crystal  space group  functional  result
Rb2Hg3Se4  C222  r²SCAN+rVV10  crystallographic density D_x 6.68 g/cm³; energy above the lowest-energy combination of other phases 80 meV atom⁻¹; cohesive energy of the solid 2.27 eV/atom
ScCuBeP2  P3m1  r2SCAN  crystallographic density D_x 3.99 g/cm³; energy above the lowest-energy combination of other phases -17 meV atom⁻¹; cohesive energy of the solid 4.55 eV/atom; D(E_F) 0.05 per eV per atom
GaNbF6  R-3  r²SCAN+D4  crystallographic density D_x 3.92 g/cm³
LiCrF4  Cmmm  r²SCAN+U  crystallographic density D_x 3.53 g/cm³; energy above the lowest-energy combination of other phases 11 meV atom⁻¹